When CN (No. 58) is calculated with DFT (r2SCAN), the mean longitudinal polar phonon is 136 meV.
We ran DFT (r2SCAN) on AgWSbO6 (P-31c) and found that its mean longitudinal polar phonon is 42 meV.
When sodium tetrathiostannate (No. 114) is calculated with DFT (r2SCAN), the mean longitudinal polar phonon is 32 meV.
When AuOF (No. 148) is calculated with DFT (r2SCAN), the mean longitudinal polar phonon is 42 meV.
We ran r²SCAN+rVV10 and r²SCAN on CdAlBiTe (No. 160) and found that its mean longitudinal polar phonon is 24 meV.
We ran DFT (r2SCAN) on Cu$_{2}$SiTe$_{2}$Se (No. 36) and found that its mean longitudinal polar phonon is 32 meV.
When Cu3P11 (Cm) is calculated with DFT (r2SCAN), the mean longitudinal polar phonon is 29 meV.
When AuScO$_{3}$ (No. 65) is calculated with DFT (r2SCAN), the mean longitudinal polar phonon is 54 meV.
We ran r²SCAN+rVV10 and r²SCAN on NaSrP (P-62m) and found that its mean longitudinal polar phonon is 33 meV.
We ran r²SCAN+rVV10 and r²SCAN on ordered Sn$_{0.5}$Ge$_{0.5}$Se$_{2}$ (No. 112) and found that its mean longitudinal polar phonon is 19 meV.
When Cd$_{2}$P$_{3}$I (No. 15) is calculated with DFT (r2SCAN), the mean longitudinal polar phonon is 14 meV.
We ran r²SCAN+rVV10 and r²SCAN on Ba3YSb3 (C2/c) and found that its mean longitudinal polar phonon is 17 meV.
We ran DFT (r2SCAN) on Mg$_{3}$AsN (No. 127) and found that its mean longitudinal polar phonon is 43 meV.
When Sr$_{3}$Se$_{2}$S (No. 164) is calculated with r²SCAN+rVV10 and r²SCAN, the mean longitudinal polar phonon is 29 meV.
We ran r²SCAN+rVV10 and r²SCAN on HgCd$_{2}$S$_{3}$ (No. 9) and found that its mean longitudinal polar phonon is 28 meV.
We ran DFT (r2SCAN) on Ag$_{5}$(AsO$_{4}$)Se (No. 129) and found that its mean longitudinal polar phonon is 22 meV.